DFT results

- α-aluminum(III) oxide (space group R-3c), Ga at an interstitial site (Gaᵢ), most stable configuration on the diffusion path: HSE06 (remark: a rival form or path lies close; not checked against measurements) lowest principal elastic dipole moment at charge +3 and EF = Ev (positive sign: defect expands the lattice) 9.1 eV, elastic dipole P_mid (intermediate eigenvalue, positive for outward expansion of the crystal), charge +3, EF = VBM 11.0 eV, largest elastic dipole eigenvalue at charge +3, Fermi energy at the valence-band maximum (positive if the lattice expands) 53.0 eV
- HfZrO4 (space group Pc), Al on Hf's site next to F on O's site, an ordered alloy, in its lowest form at each charge: r²SCAN (remark: not checked against measurements) P_min (q = 0), lowest principal value of the elastic dipole tensor Pij (P > 0 for expansion) -6.5 eV, middle principal value of the elastic dipole tensor Pij at q = 0 (positive = expands the crystal) -3.5 eV, highest principal component of the elastic dipole tensor, P_max (charge state 0, positive for expansion of the host) 2.8 eV
- β-carborundum, Si-site Fe (Fe_Si), lowest-energy structure taken separately for each charge: HSE06 (remark: the spin is unsure; not checked against measurements) lowest principal elastic dipole moment at charge +1 and EF = Ev (positive sign: defect expands the lattice) -0.2 eV, elastic dipole P_mid (intermediate eigenvalue, positive for outward expansion of the crystal), charge +1, EF = VBM -0.2 eV, largest elastic dipole eigenvalue at charge +1, Fermi energy at the valence-band maximum (positive if the lattice expands) 1.5 eV
- α-quartz germanium(IV) oxide, N–vacancy complex (N_O–V_O), most stable configuration on the diffusion path: PBEsol (remark: a rival form or path lies close; depends on the cell's size; not checked against measurements) lowest principal elastic dipole moment at charge -1 and EF = Ev (positive sign: defect expands the lattice) -6.8 eV, elastic dipole P_mid (intermediate eigenvalue, positive for outward expansion of the crystal), charge -1, EF = VBM -3.4 eV, largest elastic dipole eigenvalue at charge -1, Fermi energy at the valence-band maximum (positive if the lattice expands) -0.2 eV
- w-aluminium nitride, Hf–vacancy complex (Hf_Al–V_Al), most stable configuration on the diffusion path: r²SCAN (remark: a rival form or path lies close; not checked against measurements) lowest principal elastic dipole moment at charge -2 and EF = Ev (positive sign: defect expands the lattice) -12.8 eV, elastic dipole P_mid (intermediate eigenvalue, positive for outward expansion of the crystal), charge -2, EF = VBM 26.9 eV, largest elastic dipole eigenvalue at charge -2, Fermi energy at the valence-band maximum (positive if the lattice expands) 29.8 eV
- hexagonal La2O3 (space group P-3m1), Ge on La's site next to a vacancy of O, in its lowest form at each charge: DD-r2SCAN (remark: not checked against measurements) lowest principal elastic dipole moment at charge -1 and EF = Ev (positive sign: defect expands the lattice) 2.1 eV, elastic dipole P_mid (intermediate eigenvalue, positive for outward expansion of the crystal), charge -1, EF = VBM 4.4 eV, largest elastic dipole eigenvalue at charge -1, Fermi energy at the valence-band maximum (positive if the lattice expands) 6.8 eV
- beta-trisilicon tetranitride (space group P6₃/m), Mg–vacancy complex (Mg_Si–V_N), lowest-energy structure taken separately for each charge: r²SCAN (remark: the supercell may bias an open shell's anisotropy; not checked against measurements) lowest principal elastic dipole moment at charge -2 and EF = Ev (positive sign: defect expands the lattice) 5.2 eV, elastic dipole P_mid (intermediate eigenvalue, positive for outward expansion of the crystal), charge -2, EF = VBM 13.3 eV, largest elastic dipole eigenvalue at charge -2, Fermi energy at the valence-band maximum (positive if the lattice expands) 17.0 eV
- hcp Co (space group P63/mmc), Ag on Co's site next to a vacancy of Co, in the lowest form on its migration path: PBEsol (remark: a rival form or path lies close; the same calculation in RPBE missed its lab check) lowest eigenvalue of the elastic dipole tensor (positive for lattice expansion) 1.7 eV, intermediate eigenvalue of the elastic dipole tensor (positive for lattice expansion) 4.1 eV, P1 (elastic dipole principal values ordered P1 ≥ P2 ≥ P3, positive for dilatation of the crystal) 6.9 eV
- baddeleyite (zirconium(IV) oxide), Zr-site Li (Li_Zr), lowest-energy structure taken separately for each charge: DD-r2SCAN (remark: a doubtful state; the supercell may bias an open shell's anisotropy; not checked against measurements) P_min (q = 0), lowest principal value of the elastic dipole tensor Pij (P > 0 for expansion) -3.1 eV, middle principal value of the elastic dipole tensor Pij at q = 0 (positive = expands the crystal) 3.2 eV, highest principal component of the elastic dipole tensor, P_max (charge state 0, positive for expansion of the host) 8.6 eV
- m-hafnium(IV) oxide, Mg–H complex (Mg_Hf–Hᵢ), lowest-energy structure taken separately for each charge: HSE06 (remark: the pair may not be bound; not checked against measurements) lowest principal elastic dipole moment at charge -3 and EF = Ev (positive sign: defect expands the lattice) -1.4 eV, elastic dipole P_mid (intermediate eigenvalue, positive for outward expansion of the crystal), charge -3, EF = VBM 3.0 eV, largest elastic dipole eigenvalue at charge -3, Fermi energy at the valence-band maximum (positive if the lattice expands) 17.7 eV
- bixbyite yttrium sesquioxide, Y-site Al (Al_Y), lowest-energy structure taken separately for each charge: DD-r2SCAN (remark: the supercell may bias an open shell's anisotropy; not checked against measurements) lowest principal elastic dipole moment at charge +1 and EF = Ev (positive sign: defect expands the lattice) -13.2 eV, elastic dipole P_mid (intermediate eigenvalue, positive for outward expansion of the crystal), charge +1, EF = VBM -12.1 eV, largest elastic dipole eigenvalue at charge +1, Fermi energy at the valence-band maximum (positive if the lattice expands) -8.8 eV
- rocksalt tantalum(IV) carbide, O at an interstitial site (Oᵢ), most stable configuration on the diffusion path: PBEsol (remark: not checked against measurements) lowest eigenvalue of the elastic dipole tensor (positive for lattice expansion) 20.7 eV, intermediate eigenvalue of the elastic dipole tensor (positive for lattice expansion) 20.7 eV, P1 (elastic dipole principal values ordered P1 ≥ P2 ≥ P3, positive for dilatation of the crystal) 26.1 eV
- zincblende boron nitride, B-site C (C_B), lowest-energy structure taken separately for each charge: DD-r2SCAN (remark: not checked against measurements) lowest principal elastic dipole moment at charge -1 and EF = Ev (positive sign: defect expands the lattice) -0.5 eV, elastic dipole P_mid (intermediate eigenvalue, positive for outward expansion of the crystal), charge -1, EF = VBM 7.0 eV, largest elastic dipole eigenvalue at charge -1, Fermi energy at the valence-band maximum (positive if the lattice expands) 20.7 eV
- wurtzite zinc monoxide (space group P6₃mc), Cu–F complex (Cu_Zn–F_O), lowest-energy structure taken separately for each charge: HSE06 (remark: not checked against measurements) lowest principal elastic dipole moment at charge +1 and EF = Ev (positive sign: defect expands the lattice) 2.3 eV, elastic dipole P_mid (intermediate eigenvalue, positive for outward expansion of the crystal), charge +1, EF = VBM 6.2 eV, largest elastic dipole eigenvalue at charge +1, Fermi energy at the valence-band maximum (positive if the lattice expands) 7.3 eV
- diamond cubic Si (space group Fd-3m), C on Si's site next to interstitial H, in its lowest form at each charge: HSE06 P_min (q = 0), lowest principal value of the elastic dipole tensor Pij (P > 0 for expansion) -11.6 eV, middle principal value of the elastic dipole tensor Pij at q = 0 (positive = expands the crystal) -11.6 eV, highest principal component of the elastic dipole tensor, P_max (charge state 0, positive for expansion of the host) 4.3 eV
- wurtzite beryllium monoxide, As at an interstitial site (Asᵢ), most stable configuration on the diffusion path: PBEsol (remark: a rival form or path lies close; not checked against measurements) lowest principal elastic dipole moment at charge -1 and EF = Ev (positive sign: defect expands the lattice) 27.7 eV, elastic dipole P_mid (intermediate eigenvalue, positive for outward expansion of the crystal), charge -1, EF = VBM 41.5 eV, largest elastic dipole eigenvalue at charge -1, Fermi energy at the valence-band maximum (positive if the lattice expands) 43.9 eV
- cubic carbon (space group Fd-3m), vacancy–H complex (V_C–Hᵢ), lowest-energy structure taken separately for each charge: r²SCAN lowest principal elastic dipole moment at charge -1 and EF = Ev (positive sign: defect expands the lattice) 3.3 eV, elastic dipole P_mid (intermediate eigenvalue, positive for outward expansion of the crystal), charge -1, EF = VBM 3.3 eV, largest elastic dipole eigenvalue at charge -1, Fermi energy at the valence-band maximum (positive if the lattice expands) 11.4 eV
- β-Ga2O3 (space group C2/m), interstitial Cl, in the lowest form on its migration path: PBEsol (remark: a rival form or path lies close; not checked against measurements) lowest principal elastic dipole moment at charge -1 and EF = Ev (positive sign: defect expands the lattice) 14.3 eV, elastic dipole P_mid (intermediate eigenvalue, positive for outward expansion of the crystal), charge -1, EF = VBM 18.5 eV, largest elastic dipole eigenvalue at charge -1, Fermi energy at the valence-band maximum (positive if the lattice expands) 22.9 eV
- zinc-blende SiGe (space group F-43m), Zn on Si's site, an ordered alloy, in its lowest form at each charge: HSE06 (remark: not checked against measurements) lowest principal elastic dipole moment at charge -1 and EF = Ev (positive sign: defect expands the lattice) -2.8 eV, elastic dipole P_mid (intermediate eigenvalue, positive for outward expansion of the crystal), charge -1, EF = VBM 4.4 eV, largest elastic dipole eigenvalue at charge -1, Fermi energy at the valence-band maximum (positive if the lattice expands) 4.4 eV
- low quartz (silicon(IV) oxide), O-site F (F_O), lowest-energy structure taken separately for each charge: DD-r2SCAN (remark: not checked against measurements) lowest principal elastic dipole moment at charge +1 and EF = Ev (positive sign: defect expands the lattice) -2.6 eV, elastic dipole P_mid (intermediate eigenvalue, positive for outward expansion of the crystal), charge +1, EF = VBM -0.2 eV, largest elastic dipole eigenvalue at charge +1, Fermi energy at the valence-band maximum (positive if the lattice expands) 0.7 eV
- wurtzite gallium mononitride (space group P6₃mc), Mo at an interstitial site (Moᵢ), lowest-energy structure taken separately for each charge: HSE06 (remark: not checked against measurements) lowest principal elastic dipole moment at charge +1 and EF = Ev (positive sign: defect expands the lattice) 14.8 eV, elastic dipole P_mid (intermediate eigenvalue, positive for outward expansion of the crystal), charge +1, EF = VBM 24.9 eV, largest elastic dipole eigenvalue at charge +1, Fermi energy at the valence-band maximum (positive if the lattice expands) 24.9 eV
- monoclinic indium gallium zinc oxide (space group P2/m), Ga-site Ag (Ag_Ga), cation-ordered structure, lowest-energy configuration for each charge state: HSE06 (remark: the supercell may bias an open shell's anisotropy; not checked against measurements) lowest principal elastic dipole moment at charge -1 and EF = Ev (positive sign: defect expands the lattice) 5.7 eV, elastic dipole P_mid (intermediate eigenvalue, positive for outward expansion of the crystal), charge -1, EF = VBM 11.3 eV, largest elastic dipole eigenvalue at charge -1, Fermi energy at the valence-band maximum (positive if the lattice expands) 15.4 eV
- MnP-type nickel monosilicide (space group Pnma), Pd–vacancy complex (Pd_Ni–V_Ni), most stable configuration on the diffusion path: RPBE (remark: a rival form or path lies close; not checked against measurements) lowest eigenvalue of the elastic dipole tensor (positive for lattice expansion) -0.7 eV, intermediate eigenvalue of the elastic dipole tensor (positive for lattice expansion) 0.9 eV, P1 (elastic dipole principal values ordered P1 ≥ P2 ≥ P3, positive for dilatation of the crystal) 1.7 eV
- face-centered cubic iridium, Nb–vacancy complex (Nb_Ir–V_Ir), most stable configuration on the diffusion path: PBEsol (remark: a rival form or path lies close; this method missed its lab check) lowest eigenvalue of the elastic dipole tensor (positive for lattice expansion) -9.2 eV, intermediate eigenvalue of the elastic dipole tensor (positive for lattice expansion) -5.4 eV, P1 (elastic dipole principal values ordered P1 ≥ P2 ≥ P3, positive for dilatation of the crystal) -4.7 eV